| Crystal | System | Method | Remark | Result |
|---|---|---|---|---|
| interstitial H atom in the vicinity of the a-Al2O3/a-InGaZnO4 interface | 1.7 Å into the amorphous InGaZnO4 from interface 2, bonded to 1 O at charge +1, bonded to 1 In at charge -1 | HSE06 | one site in one model | total spin magnetization in charge state +1 0.00 μ_B; closest-neighbor bond length of the H atom, to O, charge state +1 0.966 Å; partial charge of the hydrogen atom from intrinsic atomic orbitals, charge state +1 0.39 e |
| CH3CH(CH3)O-covered N/Ti-terminated TiN(100) | 1.07 nm² cell | optB88-vdW//rev-vdW-DF2 | not checked against measurements; a forced packing, past saturation | mean formation energy per adsorbate at 7.5 per nm², referenced to CH4(g), H2O(g) and H2(g) 1.81 eV |
| elementary step CH3C(CH)OH* + O* → CH3C(C)OH* + OH* on Ru(0001) | - | r²SCAN+rVV10//rev-vdW-DF2 | not checked against measurements | ΔE of reaction with adsorbates at infinite separation 0.37 eV |
| reaction GeCl3I(g) + e⁻ → GeCl3⁺(g) + I⁻(g) + e⁻ | - | B2GP-PLYP-D3(BJ)//ωB97X-D3(BJ) | not checked against measurements | 0 K thermochemical threshold energy 8.11 eV |
| single In atom on S-deficient freestanding monolayer 1T-SnS2, with a closest pair of S atoms removed from the top and bottom surfaces | where it lands, in a periodic sheet of 46 atoms | r²SCAN+rVV10 | - | HOMO energy relative to the vacuum level on the atom's side -5.37 eV; lowest unoccupied molecular orbital (LUMO) energy with respect to the vacuum on the atom's side of the sheet -4.96 eV |
| low quartz (SiO2) | vacancy–arsenic complex (Vac_O–As_Si), charge -1, atom: Si with 3 O at 1.65 to 1.68 Å and 1 As at 2.60 Å, 1.6 Å from the defect | r2SCAN | - | ground-state Bader charge of Si 2.18 e; Bader charge difference Δq of Si (defective minus pristine crystal) -1.05 e |
| gas-phase dissociative ionization e⁻ + InCl2(dmp) → InCl2 + dmp⁺ (rearranged) + 2 e⁻ | dmp: 3-dimethylaminopropyl | B2GP-PLYP-D3(BJ)//ωB97X-D3(BJ) | not checked against measurements | 0 K thermochemical threshold energy 8.52 eV |
| CH3C(O)OOH + SiH2(OH)(AsH2) reaction yielding CH3COOH + SiH2(OH)(OAsH2) in water | undissociated molecules at 1 mol/L in pure water, no explicit solvent | DLPNO-CCSD(T)/CBS//B3LYP-D4 plus ωB97M-V/SMD solvation | checked against only a few measurements | reaction Gibbs energy ΔrG at 25 °C -393.3 kJ mol⁻¹ |